HSE06 run on In3AlN3As (P3m1), keeping the In3AlN3P lattice finished: density of states within about 0.2 eV of the Fermi level = 0.093 states/eV per atom
HSE06 run on Ca6Mg2CN (P4/mmm), at 1 gigapascals finished: density of states within about 0.2 eV of the Fermi level = 0.660 states/eV per atom
r2SCAN run on PdIn3 (Pmmn) (remark: doubtful: the k-mesh, or the interpolation on it, may be too coarse) finished: density of states within about 0.2 eV of the Fermi level = 0.368 states/eV per atom
LAK run on GaAlNBi (P3m1), keeping the GaAlNSb lattice finished: density of states within about 0.2 eV of the Fermi level = 0.345 states/eV per atom, mean Fermi velocity = 5.334 10⁵ m/s
PBEsol run on TiVCSi (P-3m1), uniaxial strain ε = -0.8% along [0001] finished: density of states within about 0.2 eV of the Fermi level = 0.419 states/eV per atom, energy relative to the unstrained cell = 0.583 meV/atom, uniaxial stress, positive in tension = -2.243 GPa
LDA run on 1T-TaS2 (P-3m1), uniaxial strain ε = +2% along [11-20] finished: density of states within about 0.2 eV of the Fermi level = 0.548 states/eV per atom, mean Fermi velocity = 4.980 10⁵ m/s
PBEsol run on Ti3Co2NiSi3 (Cm), (001) biaxial strain, ε∥ = +1.5%, ε⊥ = 0 finished: density of states within about 0.2 eV of the Fermi level = 0.656 states/eV per atom, energy relative to the unstrained cell = 6.419 meV/atom, mean in-plane stress, positive in tension = 4.908 GPa
r2SCAN run on Au2InSb2 (P6_3/mmc) (remark: doubtful) finished: density of states within about 0.2 eV of the Fermi level = 0.347 states/eV per atom
PBEsol+SOC run on Ni3Fe (P6_3/mmc) finished: density of states within about 0.2 eV of the Fermi level = 0.836 states/eV per atom, largest spin moment on one atom = 2.803 μB, largest orbital moment on one atom, in size = 0.054 μB [expt.: Ni3Fe (Cu3Au type (L1_2), Pm-3m): ordered moment 2.97 μB (for Fe, 298 K, neutron diffraction and magnetization)]
vdW-DF-cx run on ZnZrPd2 (P6_3/mmc) finished: density of states within about 0.2 eV of the Fermi level = 0.539 states/eV per atom
r2SCAN+D3(BJ) run on InSnSb (F-43m) finished: density of states within about 0.2 eV of the Fermi level = 0.644 states/eV per atom, mean Fermi velocity = 9.843 10⁵ m/s
PBEsol run on MoW6Al (P4/mmm) finished: density of states within about 0.2 eV of the Fermi level = 0.592 states/eV per atom